Simulation summary

Compound	System	Theory	Remark	Result
reaction Ni(cyclo[C(CHCH3)CHCHCHCH])* → Ni* + cyclo[C(CHCH3)CHCHCHCH]* on Ni/Si-terminated NiSi(010) (axes b < a < c)	-	optB88-vdW//rev-vdW-DF2	the same calculation in rev-vdW-DF2 missed its lab check; a bond is so stretched that an adsorbate may be little more than its pieces; the barrier may be far too high, as the path may not begin at the reactant's lowest pose; the path may not begin at the reactant's pose	E_TS − E_IS, with the adsorbed reactant as initial state 0.90 eV
reaction Ru(Me-amd)2(CO)2* → Ru(Me-amd)2(CO)* + CO* on Ru(10-15) precovered with 10.6 B per nm²	1.69 nm² cell, Me-amd: N,N'-dimethylacetamidinate	optB88-vdW//rev-vdW-DF2	the same calculation in rev-vdW-DF2 missed its lab check on clean surfaces' barriers; the surface itself rearranges; a bond is so stretched that an adsorbate may be little more than its pieces; the barrier may be far too high, as the path may not begin at the reactant's lowest pose; the saddle has no imaginary mode on a rigid slab; the search may have missed a lower arrangement of the layer	E_TS − E_IS, with the adsorbed reactant as initial state 0.42 eV
the reaction AlH(CH3)2* → AlH(CH3)* + CH3* on Al-terminated θ-CuAl2(001) precovered with 6.8 I per nm²	1.46 nm² cell	rev-vdW-DF2	this method missed its lab check on clean surfaces' barriers; the surface itself rearranges; an adsorbed state may be short-lived	E_TS − E_IS, with the adsorbed reactant as initial state 0.96 eV
dissociation of adsorbed SiH₂OC(CH₃)(CHC(CH₃)(O)) into acac* and SiH₂* on Pt(111)	acac: acetylacetonate	rev-vdW-DF2	this method missed its lab check	E_TS − E_IS, with the adsorbed reactant as initial state 0.76 eV
MoOCl* → MoO* + Cl* on O-precovered, Si-terminated Mo₃Si(110) (11.8 O/nm²)	in-plane cell area 1.35 nm²	rev-vdW-DF2	this method missed its lab check on clean surfaces' barriers; the surface itself rearranges; the layer rearranges into a higher form than its reference, and a lower one may exist; the layer has a lower arrangement that the search missed; the barrier may be too high, as the path starts above the reactants' lowest state	E_TS − E_IS, with the adsorbed reactant as initial state 1.67 eV
the reaction Al(CH3)3* → Al(CH3)2* + CH3* on Al-terminated RuAl(100) precovered with 13.0 F per nm²	1.07 nm² cell	optB88-vdW//rev-vdW-DF2	the same calculation in rev-vdW-DF2 missed its lab check on clean surfaces' barriers; the surface itself rearranges; the layer rearranges into a higher form than its reference, and a lower one may exist; an earlier saddle may be higher	E_TS − E_IS, with the adsorbed reactant as initial state 0.20 eV; transition-state energy relative to the separately adsorbed products 1.11 eV
decomposition of surface-bound HCOOH to surface-bound COOH and H on Ir(111) with 7.8 coadsorbed CO per nm²	in-plane cell area 1.03 nm²	optB88-vdW//rev-vdW-DF2	the same calculation in rev-vdW-DF2 missed its lab check on clean surfaces' barriers; the layer rearranges into a higher form than its reference, and a lower one may exist; the saddle is mainly another motion than the bond's breaking	E_TS − E_IS, with the adsorbed reactant as initial state 0.81 eV; transition-state energy relative to the separately adsorbed products 1.04 eV; transition-state destabilization relative to the clean surface, both energies referenced to the gas (positive = less stable) 0.30 eV
SiClCH₃* dissociating to CH₃* + SiCl* on Mo/Si-terminated tetragonal MoSi₂ (110)	-	RPBE//rev-vdW-DF2	-	E_TS − E_IS, with the adsorbed reactant as initial state 0.98 eV